Computed values

r2SCAN predicts that the (3 3 1) surface plane of maldonite (Au₂Bi) has a WF of 4.54 eV. r2SCAN gives hexagonal C₂GaV₄(202̄1) (No. 194) a WF of 4.26 eV. r2SCAN gives the (1 2 1) surface plane of cementite (triiron carbide) (No. 62) a WF of 4.42 eV. r2SCAN predicts that the (100) surface of Zr2Ir (I4/mcm) has a WF of 3.76 eV. r2SCAN predicts that cubic PtSbTi₆(1 1 1) (No. 200) has a WF of 3.45 eV. r2SCAN gives the (10-10) surface of C36 NbZn2 (P63/mmc) a WF of 4.33 eV. r2SCAN predicts that orthorhombic CuPS(0 1 0) (No. 62) has a WF of 5.28 eV. r2SCAN predicts that the (110) surface of Heusler Ni2MnSb (Fm-3m) has a WF of 4.39 eV. r2SCAN gives the (114) surface of Co3Ga2Sn2 (Immm) a WF of 4.55 eV. r2SCAN gives the (100) surface of half-Heusler ScAuSn (F-43m) a WF of 3.87 eV. r2SCAN predicts that the (11-20) surface of Mn2Co3Si (P63/mmc) has a WF of 3.80 eV. r2SCAN gives the (114) surface of LiFe3Ni12 (P4/mmm) a WF of 4.79 eV. r2SCAN predicts that tetragonal GaIr₂SiSr(1 0 1) (No. 129) has a WF of 3.00 eV. r2SCAN gives hexagonal Ca₅Ir₃O₁₂(101̄0) (No. 189) a WF of 5.16 eV. r2SCAN predicts that orthorhombic La₂Ru(0 1 1) (No. 62) has a WF of 2.46 eV. r2SCAN gives the (211) surface of Hf2Ni (I4/mcm) (no spin) a WF of 4.09 eV. r2SCAN predicts that the (331) surface of LiWRu2 (Fm-3m) has a WF of 3.97 eV. r2SCAN gives the (0001) surface of Ca2Pd3Cu (R-3m) a WF of 2.81 eV. r2SCAN gives epsilon-Ag₃Sn(0 2 1) (No. 59) a WF of 4.34 eV. r2SCAN gives rhombohedral Co₂Mn₅(101̄4) (No. 166) a WF of 3.88 eV. r2SCAN predicts that the (101) surface of ErPtSi (Pnma) has a WF of 3.14 eV. r2SCAN predicts that the (201) surface of tau-MnAl (P4/mmm) has a WF of 4.33 eV. r2SCAN gives the (20-1) surface of Ca5Ni3 (C2/m) (no spin) a WF of 2.51 eV. r2SCAN gives cubic Ge₁₃Rh₄Y₃(1 1 0) (No. 223) a WF of 4.11 eV. r2SCAN predicts that the (210) surface of HfNb2Mo (F-43m) has a WF of 3.86 eV. r2SCAN predicts that the (130) surface of Ni4GeB (C2/c) (no spin) has a WF of 4.68 eV. r2SCAN predicts that the (10-2) surface of ZrFe5Si3 (P21/m) has a WF of 4.19 eV. r2SCAN gives D019 GaMn₃(101̄0) a WF of 4.34 eV. r2SCAN predicts that the (0001) surface of ScMn6GaGe5 (P-6m2) has a WF of 4.63 eV. r2SCAN predicts that hexagonal Ge₃Sc₅(112̄2) (No. 193) has a WF of 3.52 eV. r2SCAN predicts that tetragonal AgAl₂Au₇(1 0 5) (No. 139) has a WF of 4.71 eV. r2SCAN gives the (110) surface of Heusler Co2ZrSn (Fm-3m) a WF of 4.12 eV.